compound	functional	result
cubic Pd(110)/hexagonal CaTa₄O₁₁(112̄0)	r2SCAN+rVV10	minimum distance across the interface d_min 2.01 Å
cubic SrMg(100)/orthorhombic YF₃(010)	r2SCAN+rVV10	minimum distance across the interface d_min 2.46 Å; interface dipole (ID) 0.444 eV